We ran optB88-vdW//rev-vdW-DF2 on the dissociation step H2(a) → 2 H(a) over Ru(0001) with an adlayer of 3.9 C2H5 per nm² (1.02 nm² cell) (remark: the same calculation in rev-vdW-DF2 missed its lab check on clean surfaces' barriers; an adsorbed state may be short-lived) and found that its forward barrier E_a,fwd, referenced to the adsorbed reactant is 0.17 eV. When the ring-to-chain isomerization of adsorbed C6 on Mo(110) (chain-C6: a chain of bare carbon atoms, ring-C6: a ring of bare carbon atoms) is calculated with optB88-vdW//rev-vdW-DF2 (remark: the same calculation in rev-vdW-DF2 missed its lab check; the saddle has no imaginary mode on a rigid slab; the barrier may be too low, as DFT didn't follow the whole path), the forward barrier E_a,fwd, referenced to the adsorbed reactant is 0.70 eV. We ran RPBE//rev-vdW-DF2 on the reaction Rh(acac)(cod)* → Rh(acac)* + cod* on Rh(211) precovered with 11.2 H per nm² (1.78 nm² cell, acac: acetylacetonate, cod: 1,5-cyclooctadiene) (remark: a lower path may have been missed; only an estimate, as no saddle converged; the reactant is unbound in this method, so this means little) and found that its forward barrier E_a,fwd, referenced to the adsorbed reactant is 0.80 eV. We ran optB88-vdW//rev-vdW-DF2 on loss of a C atom from CCHCHCCHC* to the Ir(111) surface, leaving CHCCHCHC* + C* (remark: the same calculation in rev-vdW-DF2 missed its lab check) and found that its forward barrier E_a,fwd, referenced to the adsorbed reactant is 1.27 eV.